Calculated properties

| compound | space group | system | theory | result |
|---|---|---|---|---|
| rutile-type RuO$_{2}$ | - | Cd$_{Ru}$, 25% Cd | PBEsol+DMFT | largest lasting moment of a d shell in the paramagnet 1.208 μB; largest instantaneous moment of a d shell 1.999 μB |
| InRhF6 | C2/m | - | PBEsol+DMFT | largest lasting moment of a d shell in the paramagnet 0.032 μB; largest instantaneous moment of a d shell 0.783 μB |
| Nb | Im-3m | Ba substituting for Nb, 12.5% Ba | PBEsol+DMFT | largest lasting moment of a d shell in the paramagnet 0.196 μB; largest instantaneous moment of a d shell 1.782 μB |
| Mn$_{2}$RuZnN | No. 123 | Co$_{Zn}$, 1 in 8 | PBEsol+DMFT | largest lasting moment of a d shell in the paramagnet 2.405 μB; largest instantaneous moment of a d shell 2.889 μB |
| FeCo$_{2}$Pd$_{2}$ | No. 8 | - | PBEsol+DMFT | largest lasting moment of a d shell in the paramagnet 2.423 μB; largest instantaneous moment of a d shell 2.710 μB |
| ScCoH3 | Cmcm | (100) surface, 3.4 Å film | PBEsol+DMFT | largest lasting moment of a d shell in the paramagnet 0.726 μB; largest instantaneous moment of a d shell 1.438 μB |
| 1T-TiS$_{2}$ | No. 164 | La$_{Ti}$, 1 in 9 | PBEsol+DMFT | largest lasting moment of a d shell in the paramagnet 0.043 μB; largest instantaneous moment of a d shell 1.446 μB |
| Ti$_{6}$NO | No. 148 | - | PBEsol+DMFT | largest lasting moment of a d shell in the paramagnet 0.090 μB; largest instantaneous moment of a d shell 1.613 μB |
| D022 VPt$_{3}$ | No. 139 | Ir$_{Pt}$ (site 2 of 2), 1 in 24 | PBEsol+DMFT | largest lasting moment of a d shell in the paramagnet 0.630 μB; largest instantaneous moment of a d shell 1.968 μB |
| MnRh2Al | Fm-3m | - | PBEsol+DMFT | largest lasting moment of a d shell in the paramagnet 3.840 μB; largest instantaneous moment of a d shell 3.966 μB |
| VMn$_{2}$As(110) surface | No. 225 | 16.0 Å film | PBEsol+DMFT | largest lasting moment of a d shell in the paramagnet 1.179 μB; largest instantaneous moment of a d shell 2.300 μB; mass enhancement of the quasiparticles 1.831 |
| FeCo$_{4}$Ni$_{2}$ | No. 8 | - | PBEsol+DMFT | largest lasting moment of a d shell in the paramagnet 1.278 μB; largest instantaneous moment of a d shell 2.177 μB; mass enhancement of the quasiparticles 2.221 |
| L12 Ni$_{3}$Ge | - | Co$_{Ge}$, 1 in 8 | PBEsol+DMFT | largest lasting moment of a d shell in the paramagnet 1.689 μB; largest instantaneous moment of a d shell 1.919 μB |
| Cs2Co3S4 | C2/m | Rb substituting for Cs, 1 in 8 | PBEsol+DMFT | largest lasting moment of a d shell in the paramagnet 2.807 μB; largest instantaneous moment of a d shell 2.845 μB |
| HfTiMo$_{2}$N$_{4}$ | No. 12 | - | PBEsol+DMFT | largest lasting moment of a d shell in the paramagnet 0.147 μB; largest instantaneous moment of a d shell 1.664 μB; mass enhancement of the quasiparticles 1.167 |
| Y3Rh2AgIn3 | P31m | neutral Rh-on-Y antisite, 27-atom cell | PBEsol+DMFT | largest lasting moment of a d shell in the paramagnet 0.076 μB; largest instantaneous moment of a d shell 1.188 μB |